## AlNi₅Fe (P4/mmm, no. 123)
TM results
remark: not the ground state
D(E) averaged from about 0.4 eV below to about 0.4 eV above EF: 1.101 states/eV per atom
maximum spin magnetic moment on a single atom: 2.854 μB

## Sn2Si5C (I-4), +1.2% biaxial strain in the (001) plane
DFT (r2SCAN) results
εzz (z normal to the (001) plane): -1.078 %